First-principles data

* tetragonal Pb2ZrTiO6 (space group P4mm), -2.4% biaxial strain in the (100) plane: PBEsol E(ε) − E(0) 11.72 meV atom⁻¹, avg. in-plane stress (+ = tension) -6.172 GPa
* tetragonal Hg4MgSeTe4 (space group I-4), +1.5% uniaxial strain along [110], other dimensions held: PBE+D3 calculated VBM–CBM gap 0.00 eV
* GaAl2H9 (space group P-3m1): PET-OMat-S (machine-learned potential) heat of formation 0.08 eV per atom
* rhombohedral K2O6BrCl (space group R3m), +1.2% uniaxial strain along [1-100]: LDA average electron effective mass 0.97 mₑ
* AuCu3-type ThSn3 (space group Pm-3m), -2% biaxial strain in the (001) plane: r2SCAN density of states N(E) averaged over approximately EF ± 0.2 eV 0.652 states/eV per atom, average band velocity magnitude at EF 6.248 10⁵ m/s, avg. in-plane stress (+ = tension) -1.240 GPa
* β-Li3PO4: r2SCAN static relative permittivity 5.3
* monoclinic Sn3GeSi2N8 (space group Pm), +1.5% biaxial strain in the (010) plane: PET-OMat-S+D3(BJ) (machine-learned potential) cell volume per atom 14.0 Å³/atom
* Sc3BN4 (space group Amm2): PBE mass density 3.712 g cm⁻³, avg. NN distance rNN 1.874 Å, cell parameter a 4.537 Å, lattice parameter b 6.268 Å, length of lattice vector c 6.346 Å, mean distance between the boron site and the 4 closest atoms 1.921 Å
* orthorhombic MnFeCo2 (space group Imm2), +2.4% biaxial strain in the (001) plane: MEAM (force field) cell volume per atom 11.8 Å³/atom
* orthorhombic In5P2As3 (space group Imm2): PBEsol (remark: doubtful: it includes the strain energy of another functional's geometry) heat of formation -0.18 eV per atom
* trigonal W2Mo2S3Se5 (space group P3m1), -2% biaxial strain in the (0001) plane: GLLB-SC average electron effective mass 0.51 mₑ
* orthorhombic WMoN2 (space group Pmm2), -3% biaxial strain in the (100) plane: PBEsol E(ε) − E(0) 46.45 meV atom⁻¹, avg. in-plane stress (+ = tension) -25.67 GPa
* monoclinic PdP6H12O4 (space group C2/m): r2SCAN+rVV10 heat of formation -0.49 eV per atom
* orthorhombic Se (space group Pbam): LDA density of states N(E) averaged over approximately EF ± 0.2 eV 0.474 states/eV per atom, average band velocity magnitude at EF 10.24 10⁵ m/s
* tetragonal La2IrIn8 (space group P4/mmm), +3.6% biaxial strain in the (001) plane: PBEsol density of states N(E) averaged over approximately EF ± 0.4 eV 0.447 states/eV per atom, E(ε) − E(0) 22.01 meV atom⁻¹, avg. in-plane stress (+ = tension) 3.991 GPa
* HfSn2SiO8 (space group Cmm2), -2.25% uniaxial strain along [010], other dimensions held: PBEsol avg. NN distance rNN 1.897 Å, distance from silicon to the closest atom in its first coordination shell 1.795 Å, maximum first-shell bond length around silicon 1.823 Å